Li4Mg24Zn8Hf3O40 in P1
functional: hybrid DFT (HSE06)
theoretical band gap: 5.23 eV

LuHf2Pt3Sn2Bi in Imm2, (010) facet
functional: DFT (r2SCAN)
surface energy: 1.65 J/m²

Cs2La2S3 in R-3m
functional: rev-vdW-DF2
density: 4.20 g/cm³
energy above competing phases: 46 meV/atom
states at Fermi level: 0.51 per eV per atom

Ba6WO6F6 in R-3
functional: r2SCAN+rVV10
volume: 18.7 Å³ per atom

MgTe in F-43m, (110) surface
functional: r2SCAN+rVV10
ionization energy: 6.11 eV

Cs2Ga2O(BO3)2 in C2221, temperature: 1200
functional: PET-MAD corrected by r2SCAN, by classical dynamics
mean linear thermal expansion from 300 K to 1200 K in dynamics under a potential corrected by DFT: 16.2 10⁻⁶/K

ScGa3Al2 in P-3m1, (01-11) facet
functional: DFT (r2SCAN)
surface energy: 0.89 J/m²

SrSi4O9 in Ima2
functional: hybrid DFT (HSE06)
theoretical band gap: 6.40 eV

Ba2IrTaO6 in Fm-3m
functional: hybrid DFT (HSE06)
magnetic moment: 0.00 μB per atom

Ta2Ga3Ge in Amm2, (113) facet
functional: DFT (r2SCAN)
surface energy: 1.64 J/m²

A15 Ti3Ir
functional: DFT (r2SCAN)
formation energy: -0.61 eV per atom

Cs2ZnSnSe4 in P2/c
functional: r2SCAN+rVV10
bulk modulus: 16 GPa

NiIrO4 in Cmmm, (010) facet
functional: DFT (r2SCAN)
surface energy: 0.77 J/m²

Sr2MgGeTe in P6_3/mmc
functional: r2SCAN+rVV10
volume: 31.0 Å³ per atom

Ba3Si2Te6 in R-3c
functional: hybrid DFT (HSE06)
formation energy: -1.21 eV per atom

Ba2SrIn2O6 in I4/mmm, (001) facet
functional: DFT (r2SCAN)
ionization energy: 4.15 eV

kesterite Ag2ZnSnS4
functional: DFT (r2SCAN)
density: 4.77 g/cm³
energy above competing phases: -12 meV/atom
cohesive energy: 3.28 eV/atom
experimental value: density 4.822 g/cm³ (pirquitasite, X-ray density, natural mineral)

MgIn10Se8S8 in R-3m
functional: r2SCAN+rVV10
formation energy: -0.77 eV per atom

Ca2GaAlO5 in Pnma
functional: hybrid DFT (HSE06)
magnetic moment: 0.00 μB per atom

Cs2GeTeS2 in C2/m
functional: r2SCAN+rVV10
magnetic moment: 0.00 μB per atom

MgSnO3 in P-31c
functional: DFT (r2SCAN)
electronic permittivity by r2SCAN: 3.51

Cd5O2(PO4)2 in P21/c, (001) surface
functional: r2SCAN+rVV10
surface energy: 0.89 J/m²

Pb11In6SnTe12I6 in P2
functional: r2SCAN+rVV10
formation energy: -0.46 eV per atom

Mg2FeCo5As2 in P4/mbm
functional: DFT (r2SCAN)
bulk modulus: 130 GPa

CsPtIr2Te6 in P-31m
functional: r2SCAN+rVV10
density: 6.79 g/cm³
energy above competing phases: 70 meV/atom
cohesive energy: 4.17 eV/atom
states at Fermi level: 0.49 per eV per atom

BiZr3N2 in P63/mmc, (0001) surface
functional: DFT (r2SCAN)
work function: 4.66 eV

CaLuScZrS6 in C2
functional: DFT (r2SCAN)
volume: 24.2 Å³ per atom

Nb3Ru in P4/mmm
functional: DFT (r2SCAN)
volume: 16.8 Å³ per atom

TlAcS2 in R-3m
functional: r2SCAN+rVV10
remark: with spin-orbit coupling
energy above competing phases: 51 meV/atom

Ca2Pd2Ge in Cmce, (021) facet
functional: r2SCAN+rVV10
work function: 2.61 eV

CaPt10Cu18Zn3 in P4/mmm
functional: DFT (r2SCAN)
volume: 13.3 Å³ per atom

Y3InAs2Te2 in R-3m
functional: DFT (r2SCAN)
shear modulus: 36 GPa
Young's modulus: 86 GPa